Calculated properties

We ran r2SCAN+U on TlCuO (I4/mmm) and found that its net magnetization is 0.0 μ_B/atom.

We ran r2SCAN on Sc2B2O (R-3m, no. 166) and found that its net magnetization is 0.0 μ_B/atom.